First-principles data

Q: What does LDA give for t-Te (-0.75% isotropic strain within the (11-20) plane)?
A: The energy relative to the unstrained structure is 0.977 meV atom⁻¹ and the mean biaxial stress (tension positive) is -0.695 GPa.

Q: What does PBE give for FeNiCdZn in Pmm2, #25 (+2.4% biaxial strain in (001), no Poisson relaxation) (remark: doubtful)?
A: The energy relative to the unstrained structure is 11.44 meV atom⁻¹.

Task: estimate the GFN1-xTB (tight binding) result for Si2GeSn in P3m1, #156 (+3% biaxial strain in (0001), no Poisson relaxation).
Answer: energy relative to the unstrained structure 18.99 meV atom⁻¹ and mean biaxial stress (tension positive) 3.708 GPa

Task: estimate the PET-OMat-S+D3(BJ) (machine-learned potential) result for InGaPAs in P3m1, #156 (+1% biaxial strain in (11-20), no Poisson relaxation).
Answer: energy relative to the unstrained structure 2.246 meV atom⁻¹ and mean biaxial stress (tension positive) 1.472 GPa

Task: estimate the PBE result for SnSi7C8 in R3m, #160 (-1% isotropic strain within the (0001) plane).
Answer: energy relative to the unstrained structure 3.766 meV atom⁻¹ and mean biaxial stress (tension positive) -5.407 GPa

Q: What does rigid-ion Morse (force field) give for GeSiO4 in P21/c, #14 (uniaxial [001] strain of +1.5%)?
A: The energy relative to the unstrained structure is 2.153 meV atom⁻¹ and the uniaxial stress (tension positive) is 5.184 GPa.

Task: estimate the MACE-MPA-0 (machine-learned potential) result for Li2MnCoP2 in P-4m2 (-1% biaxial strain in the (001) plane).
Answer: energy relative to the unstrained structure 1.342 meV atom⁻¹ and mean biaxial stress (tension positive) -1.641 GPa

Task: estimate the LDA result for Mg2ZnO3 in P-3m1, #164 (uniaxial [1-100] strain of +1.6%).
Answer: energy relative to the unstrained structure 1.998 meV atom⁻¹ and uniaxial stress (tension positive) 4.243 GPa

Q: What does Stillinger-Weber (force field) give for zinc-blende ZnS in F-43m (+1.5% uniaxial strain along [111], other dimensions held)?
A: The energy relative to the unstrained structure is 1.408 meV atom⁻¹ and the uniaxial stress (tension positive) is 1.527 GPa.

Task: estimate the PBEsol result for wurtzite CdO in P63mc, #186 (+2% biaxial strain in (11-20), no Poisson relaxation).
Answer: energy relative to the unstrained structure 7.933 meV atom⁻¹ and mean biaxial stress (tension positive) 3.944 GPa

Task: estimate the PBEsol result for a 2D form of Hg3AsSe4I (+2% equibiaxial in-plane strain).
Answer: energy relative to the unstrained structure 3.833 meV atom⁻¹ and mean in-plane stress (σ_xx + σ_yy)/2 (negative in compression) 0.549 N/m

Q: What does PET-OMat-S (machine-learned potential) give for GaAl3P2As2 in Pm, #6 (+2% isotropic strain within the (001) plane)?
A: The energy relative to the unstrained structure is 8.362 meV atom⁻¹ and the mean biaxial stress (tension positive) is 2.970 GPa.

Task: estimate the MACE-MPA-0+D3(BJ) (machine-learned potential) result for CdTe (uniaxial [111] strain of +1%).
Answer: energy relative to the unstrained structure 0.500 meV atom⁻¹ and uniaxial stress (tension positive) 0.455 GPa

Task: estimate the PET-MAD-S 1.6 (machine-learned potential) result for MgO2 in Pa-3 (-0.5% biaxial strain in the (110) plane).
Answer: energy relative to the unstrained structure 0.404 meV atom⁻¹ and mean biaxial stress (tension positive) -1.391 GPa

Q: What does LDA give for BiNbBr8 in C2/m, #12 (+0.75% isotropic strain within the (001) plane)?
A: The energy relative to the unstrained structure is 0.503 meV atom⁻¹ and the mean biaxial stress (tension positive) is 0.372 GPa.

Q: What does PBE give for ScB2N3 in Cm, #8 (+0.5% isotropic strain within the (001) plane)?
A: The energy relative to the unstrained structure is 0.380 meV atom⁻¹ and the mean biaxial stress (tension positive) is 1.669 GPa.